Calculated properties

With scalar-relativistic r2SCAN, we obtain for an isolated Ni⁰–Mo⁰ atom pair (sign convention: + for a positive Mo end, state: lowest found) a dipole moment (0.6 Å apart) of 3.20 D, a dipole moment (0.7 Å apart) of 3.22 D, a dipole moment (0.8 Å apart) of 3.52 D, a dipole moment (0.9 Å apart) of 3.53 D, a dipole moment (1 Å apart) of 3.24 D and a dipole moment (1.1 Å apart) of 2.91 D.